[r²SCAN] tetragonal LaNiRhSnAs in P4/nmm, no. 129: formation enthalpy = -0.85 eV per atom
[r²SCAN] orthorhombic PbTmCuSe₃ in Pnma, no. 62: Cu–Se nearest-neighbor distance = 2.42 Å, Tm–Se nearest-neighbor distance = 2.81 Å, Pb–Se nearest-neighbor distance = 3.14 Å
[r²SCAN] orthorhombic Cs₄Mo₅O₁₅(P₂O₇) in C222₁, no. 20: electron occupation of the 5p subshell per cesium atom = 6.0, occupied Cs 5p band centre relative to the VBM = -5.53 eV, electron occupation of the 4d subshell per molybdenum atom = 3.4, occupied Mo 4d band centre relative to the VBM = -3.56 eV, electron occupation of the 3p subshell per phosphorus atom = 1.1, occupied P 3p band centre relative to the VBM = -5.12 eV
[r²SCAN] tetragonal Ta₂CoNiIr₂Zn₂ in P-4m2, no. 115: 5d-projected local density of states at the Fermi level per eV per tantalum atom = 0.59, 3d-projected local density of states at the Fermi level per eV per cobalt atom = 0.31, 3d-projected local density of states at the Fermi level per eV per nickel atom = 0.72, 5d-projected local density of states at the Fermi level per eV per iridium atom = 0.32, 3d-projected local density of states at the Fermi level per eV per zinc atom = 0.009
[r²SCAN] hexagonal HfZrPt₄Al₂ in P-6m2, no. 187: formation enthalpy = -1.24 eV per atom
[r²SCAN] orthorhombic Ca₃Pd₂Ga₂ in Pbcm, no. 57: Pd–Ga nearest-neighbor distance = 2.57 Å, Ca–Pd nearest-neighbor distance = 3.01 Å, Ca–Ga nearest-neighbor distance = 3.03 Å
[r²SCAN] triclinic BaBeNpN₃ in P-1, no. 2: hull distance = 28 meV/atom, cohesive energy E_c = 5.36 eV per atom, ρ_calc = 7.40 g/cm³, formation energy with SOC = -1.284 eV per atom
[r²SCAN] trigonal LiHgGaF₆ in P-31c, no. 163: Ga–F nearest-neighbor distance = 1.89 Å, Li–F nearest-neighbor distance = 2.00 Å, Hg–F nearest-neighbor distance = 2.32 Å
[r²SCAN] orthorhombic Sr₂Ca₂Cu₃GaO₉ in Ima2, no. 46: strontium electric field gradient (V_zz) = -4.08 ×10²¹ V/m², η of the EFG at Sr = 0.47, magnitude of C_Q(Sr) = 30.1 MHz, highest Sr NQR frequency = 4.92 MHz, calcium electric field gradient (V_zz) = -1.71 ×10²¹ V/m², η of the EFG at Ca = 0.10
[r²SCAN] PrPS in Pnma (remark: 4f levels left out): pressure coefficient of the band gap dE_g/dP = 21.6 meV/GPa, theoretical hydrostatic deformation potential of the gap (dE_g/dlnV) = -1.68 eV, theoretical derivative of the smallest direct gap with respect to ln V = 0.78 eV, B = 77.7 GPa
[r²SCAN+rVV10] orthorhombic Sr₂Pt₂Sb in Immm, no. 71: total DOS at the Fermi energy calculated with SOC = 0.18 per eV per atom
[r²SCAN+rVV10] monoclinic SrAgVTe₃ in P2₁/m, no. 11: Ag–Te nearest-neighbor distance = 2.74 Å, V–Te nearest-neighbor distance = 2.81 Å, Sr–Te nearest-neighbor distance = 3.29 Å
[r²SCAN shifted to the HSE06 gap] monoclinic LiAc₂BiO₆ in P2₁/c, no. 14: static refractive index n(0) = 2.07, ε_inf = 4.27, RI at 589 nm = 2.12, long-wavelength Δn = 0.023, refractive-index anisotropy at 589 nm = 0.025, Abbe no. = 25
[r²SCAN+rVV10] Cd(OH)Br in P63mc: E(VB) − E(VB−1) = 0.00 eV
[r²SCAN] orthorhombic Cu₇Ag in Cmmm, no. 65 (remark: metallic, and in good metals electrons carry most of the heat): B/G ratio = 3.22, v_l = 4.79 km s⁻¹, transverse sound velocity = 2.25 km s⁻¹, average sound velocity = 2.53 km s⁻¹, θ_D = 327 K, κ_ph,min = 0.97 W/(m K)
[r²SCAN] Li2ZrP2 in P-3m1: reflectance at a wavelength of 450 nm = 26 %, reflectance at a wavelength of 550 nm = 47 %, reflectance at a wavelength of 633 nm = 45 %, reflectance at a wavelength of 650 nm = 45 %